Simulation summary

With TASK, we obtain for Sr4Se3Te (space group I4/mmm) (on the lattice of Ba4Se3Te) a computed E_gap of 3.96 eV.
With PBEsol, we obtain for the Hf-Mn-Au compound HfMnAu₄ (space group C2/m) (sheared by +3% between the [010] and [100] axes) a magnetic moment of 0.70 μB per atom.
With PBEsol, we obtain for K₂PbF₆ (potassium lead fluoride) (space group P3̄m1) a formation energy of -2.40 eV/atom.
With HSE06, we obtain for MnAl2S2Se2 (space group P1) a highest Γ-point phonon frequency of the simulation cell of 431.2 cm⁻¹ and a max. atomic spin moment ms of 4.501 μ_B.
With PBEsol, we obtain for SrPb₂SnTe₄ (strontium lead tin telluride) (space group P2/m) (remark: without LO-TO splitting) an ω_max(Γ) of 131 cm⁻¹.
With PBEsol, we obtain for HfZrGa (space group P63/mmc) a near-Fermi-level density of states (DOS, window half-width ≈ 0.2 eV) of 0.927 states/eV per atom, a VRH shear modulus G of 61.16 GPa, a Young's modulus (Voigt–Reuss–Hill average) of 157.1 GPa, a c11 of 204.9 GPa, a c12 of 101.7 GPa and a c13 of 67.97 GPa.
Calculations on YScF6 (space group Fm-3m) with r2SCAN (remark: doubtful) yield a CBM effective mass of 2.14 m₀.
With PBEsol, we obtain for Cs₃AuI₂ (cesium gold iodide) (space group I4/mmm) a c13 of 2.22 GPa, a c33 of 24.61 GPa, a c44 of 2.14 GPa, a νH of 0.302, a longitudinal wave velocity of the polycrystalline aggregate of 1.877 km/s and a polycrystalline shear wave velocity of 0.999 km/s.
Calculations on the Mo-Ni compound MoNi₂ (space group Fd3̄m) with EAM (force field) (remark: without LO-TO splitting) yield an ω_max(Γ) of 410 cm⁻¹.
With GW (G0W0@HSE06), we obtain for TaO₂H (space group R3m) a computed smallest valence-to-conduction band gap at the same k-point of 5.219 eV.
With r2SCAN, we obtain for SrGe₂Se₃ (space group P3̄m1) a volume per atom of 25.3 Å³/atom.
Calculations on AlInCuLiTe₄ (space group I4̄) with PET-OMAD-S+D3(BJ) (machine-learned potential) yield a formation energy of -0.35 eV/atom.